First-principles data

Calculations on Ti3PO [Cmcm] with r2SCAN yield a Re εr at 633 nm wavelength of -1.1 and an optical dielectric constant (imaginary part, 633 nm) of 24. Calculations on monoclinic In2GaBi [P21/m] with r2SCAN+rVV10 yield a Re εr at 633 nm wavelength of -31 and an optical dielectric constant (imaginary part, 633 nm) of 25.